DFT results

Task: estimate the DFT (LDA) result for Cd4Se3S [P-43m] (remark: doubtful: it includes the strain energy of another functional's geometry).
Answer: energy of mixing from CdS and CdSe in the F-43m structure 4.163 meV/atom